formula; symmetry; method; result
AgSb4Se7; P-3m1; r2SCAN+rVV10; "Ag 4d orbital occupancy per atom 9.8; occupied Ag 4d band centre relative to EF -4.06 eV; Sb 5s orbital occupancy per atom 1.9; occupied Sb 5s band centre relative to EF -8.77 eV; Sb 5p orbital occupancy per atom 2.5; Se 4p orbital occupancy per atom 4.5"
Sc10Sb3As3; P-62m; r2SCAN; "As 4s orbital occupancy per atom 1.6; occupied As 4s band centre relative to EF -11.64 eV; As 4p orbital occupancy per atom 4.0; occupied As 4p band centre relative to EF -3.65 eV"
Mn2Ni9Bi; P4/mmm; r2SCAN; "Mn 3d orbital occupancy per atom 5.7; occupied Mn 3d band centre relative to EF -2.61 eV; Ni 3d orbital occupancy per atom 8.8; occupied Ni 3d band centre relative to EF -2.05 eV; Bi 6s orbital occupancy per atom 1.7; occupied Bi 6s band centre relative to EF -12.22 eV"
Ag4TeCl2; Cc; r2SCAN+rVV10; "Cl 3p orbital occupancy per atom 5.6; Cl 3p-band center vs. VBM (occupied states) -3.52 eV"
LuF3; P-3m1; r2SCAN; "Lu 5d orbital occupancy per atom 0.9; Lu 5d-band center vs. VBM (occupied states) -3.12 eV; Lu 4f orbital occupancy per atom 14; Lu 4f-band center vs. VBM (occupied states) -0.74 eV; F 2p orbital occupancy per atom 5.6; F 2p-band center vs. VBM (occupied states) -2.34 eV"
Ca2Ir2InSn3; Cm; r2SCAN; "Sn 5s orbital occupancy per atom 1.5; occupied Sn 5s band centre relative to EF -7.73 eV; Sn 5p orbital occupancy per atom 2.9; occupied Sn 5p band centre relative to EF -3.23 eV"
Y2Au3Al4Ge; P-4m2; r2SCAN; "Ge 4s orbital occupancy per atom 1.3; occupied Ge 4s band centre relative to EF -9.00 eV; Ge 4p orbital occupancy per atom 3.0; occupied Ge 4p band centre relative to EF -4.04 eV"
ThMgZn; P-62m; r2SCAN; "Th 6d orbital occupancy per atom 3.6; occupied Th 6d band centre relative to EF -1.73 eV; Th 5f orbital occupancy per atom 0.4; occupied Th 5f band centre relative to EF -1.09 eV; Zn 3d orbital occupancy per atom 9.9; occupied Zn 3d band centre relative to EF -7.30 eV"
Y3Os4Ge13; Pm-3n; r2SCAN; "Ge 4p orbital occupancy per atom 2.6; occupied Ge 4p band centre relative to EF -3.51 eV"
BaFeSn3; I4mm; r2SCAN; "Ba 5p orbital occupancy per atom 6.0; occupied Ba 5p band centre relative to EF -13.96 eV; Fe 3d orbital occupancy per atom 6.8; occupied Fe 3d band centre relative to EF -2.44 eV; Sn 5s orbital occupancy per atom 1.6; occupied Sn 5s band centre relative to EF -7.31 eV"
Co3Si; Pmmn; r2SCAN; "Co 3d orbital occupancy per atom 7.9; occupied Co 3d band centre relative to EF -2.54 eV; Si 3p orbital occupancy per atom 3.2; occupied Si 3p band centre relative to EF -5.04 eV"
Sr2LaYSe4; P2/m; r2SCAN+rVV10; "La 5d orbital occupancy per atom 2.2; La 4f orbital occupancy per atom 0.2; occupied La 4f band centre relative to EF -2.94 eV; Y 4d orbital occupancy per atom 2.0; Se 4p orbital occupancy per atom 4.9; occupied Se 4p band centre relative to EF -4.48 eV"
CoCrPaO6; P-1; r2SCAN+U; "Pa 5f orbital occupancy per atom 1.5; Pa 5f-band center vs. VBM (occupied states) -2.59 eV; O 2p orbital occupancy per atom 4.7; O 2p-band center vs. VBM (occupied states) -3.35 eV"
AgMnF4; I4_1md; r2SCAN+U; "Ag 4d orbital occupancy per atom 9.9; Ag 4d-band center vs. VBM (occupied states) -1.13 eV; Mn 3d orbital occupancy per atom 4.8; Mn 3d-band center vs. VBM (occupied states) -4.36 eV; F 2p orbital occupancy per atom 5.7; F 2p-band center vs. VBM (occupied states) -4.66 eV"
In4GaBi3; C2/m; r2SCAN+rVV10; "Ga 4p orbital occupancy per atom 1.9; occupied Ga 4p band centre relative to EF -3.74 eV; Bi 6s orbital occupancy per atom 1.8; occupied Bi 6s band centre relative to EF -10.78 eV; Bi 6p orbital occupancy per atom 3.0; occupied Bi 6p band centre relative to EF -2.78 eV"
CaLa2Pd4Al3; P-4m2; r2SCAN; "La 5d orbital occupancy per atom 2.0; occupied La 5d band centre relative to EF -2.20 eV; La 4f orbital occupancy per atom 0.1; occupied La 4f band centre relative to EF -1.93 eV; Pd 4d orbital occupancy per atom 9.4; occupied Pd 4d band centre relative to EF -3.47 eV"
AgAu6Ga2; Amm2; r2SCAN; "Ga 4p orbital occupancy per atom 2.3; occupied Ga 4p band centre relative to EF -4.20 eV"
AgSnF6; P-1; r2SCAN; "Ag 4d orbital occupancy per atom 9.3; Ag 4d-band center vs. VBM (occupied states) -2.11 eV; Sn 5s orbital occupancy per atom 0.5; Sn 5s-band center vs. VBM (occupied states) -6.87 eV; Sn 5p orbital occupancy per atom 0.6; Sn 5p-band center vs. VBM (occupied states) -4.33 eV"
Mg6In2Al; C2/c; r2SCAN; "In 5s orbital occupancy per atom 1.7; occupied In 5s band centre relative to EF -5.45 eV; In 5p orbital occupancy per atom 3.2; occupied In 5p band centre relative to EF -2.66 eV; Al 3p orbital occupancy per atom 3.2; occupied Al 3p band centre relative to EF -2.56 eV"
Cs3CoO3; Cmcm; r2SCAN+U+rVV10; "Cs 5p orbital occupancy per atom 5.9; Cs 5p-band center vs. VBM (occupied states) -8.23 eV; Co 3d orbital occupancy per atom 6.9; Co 3d-band center vs. VBM (occupied states) -4.31 eV; O 2p orbital occupancy per atom 5.2; O 2p-band center vs. VBM (occupied states) -1.88 eV"
ScV2O6; Cm; r2SCAN+U; "Sc 3d orbital occupancy per atom 1.1; Sc 3d-band center vs. VBM (occupied states) -4.57 eV; V 3d orbital occupancy per atom 2.9; V 3d-band center vs. VBM (occupied states) -4.84 eV; O 2p orbital occupancy per atom 4.8; O 2p-band center vs. VBM (occupied states) -4.31 eV"
UO2(IO3)2; P2_1/c; r2SCAN; "U 6d orbital occupancy per atom 1.6; U 6d-band center vs. VBM (occupied states) -3.04 eV; U 5f orbital occupancy per atom 2.6; U 5f-band center vs. VBM (occupied states) -1.59 eV; I 5p orbital occupancy per atom 2.2; I 5p-band center vs. VBM (occupied states) -4.88 eV"
Bi25TiO39; P1; r2SCAN+U; "Bi 6s orbital occupancy per atom 1.7; occupied Bi 6s band centre relative to EF -11.13 eV; Bi 6p orbital occupancy per atom 1.4; occupied Bi 6p band centre relative to EF -6.19 eV; Ti 3d orbital occupancy per atom 2.0; occupied Ti 3d band centre relative to EF -5.45 eV"
C34H18O2; C2; r2SCAN+rVV10; "C 2p orbital occupancy per atom 2.7; C 2p-band center vs. VBM (occupied states) -4.87 eV; H 1s orbital occupancy per atom 0.7; H 1s-band center vs. VBM (occupied states) -5.90 eV; O 2p orbital occupancy per atom 4.6; O 2p-band center vs. VBM (occupied states) -3.79 eV"
Sc6Ni7Zn16; Fm-3m; r2SCAN; "Sc 3d orbital occupancy per atom 2.1; occupied Sc 3d band centre relative to EF -1.75 eV; Ni 3d orbital occupancy per atom 9.0; occupied Ni 3d band centre relative to EF -1.78 eV; Zn 3d orbital occupancy per atom 10; occupied Zn 3d band centre relative to EF -7.42 eV"
MgIr2Al; Fm-3m; r2SCAN; "Ir 5d orbital occupancy per atom 8.3; occupied Ir 5d band centre relative to EF -2.54 eV; Al 3p orbital occupancy per atom 2.4; occupied Al 3p band centre relative to EF -3.93 eV"
In7GaSn4; C2/m; r2SCAN; "Ga 4p orbital occupancy per atom 2.0; occupied Ga 4p band centre relative to EF -3.15 eV; Sn 5s orbital occupancy per atom 1.5; occupied Sn 5s band centre relative to EF -6.72 eV; Sn 5p orbital occupancy per atom 2.4; occupied Sn 5p band centre relative to EF -2.75 eV"
RbKSi2O5; P2_1/c; r2SCAN; "Rb 4p orbital occupancy per atom 6.0; Rb 4p-band center vs. VBM (occupied states) -9.05 eV; K 3p orbital occupancy per atom 6.0; K 3p-band center vs. VBM (occupied states) -10.82 eV; Si 3p orbital occupancy per atom 0.9; Si 3p-band center vs. VBM (occupied states) -4.36 eV"
TlCuUTe4; P2_1/m; r2SCAN+rVV10; "Tl 6s orbital occupancy per atom 1.9; occupied Tl 6s band centre relative to EF -4.85 eV; Tl 6p orbital occupancy per atom 1.1; Cu 3d orbital occupancy per atom 9.7; occupied Cu 3d band centre relative to EF -2.61 eV; U 6d orbital occupancy per atom 2.7"
YHfAu6; Pmm2; r2SCAN; "Y 4d orbital occupancy per atom 2.3; occupied Y 4d band centre relative to EF -3.32 eV; Hf 5d orbital occupancy per atom 3.1; occupied Hf 5d band centre relative to EF -3.11 eV; Au 5d orbital occupancy per atom 9.6; occupied Au 5d band centre relative to EF -4.88 eV"
CoNi5; P-6m2; r2SCAN; "Co 3d orbital occupancy per atom 7.7; occupied Co 3d band centre relative to EF -3.10 eV; Ni 3d orbital occupancy per atom 8.8; occupied Ni 3d band centre relative to EF -2.40 eV"
MgZnSnF6; P312; r2SCAN; "Zn 3d orbital occupancy per atom 10; Zn 3d-band center vs. VBM (occupied states) -4.43 eV; Sn 5s orbital occupancy per atom 1.9; Sn 5s-band center vs. VBM (occupied states) -3.15 eV; Sn 5p orbital occupancy per atom 0.6; Sn 5p-band center vs. VBM (occupied states) -4.78 eV"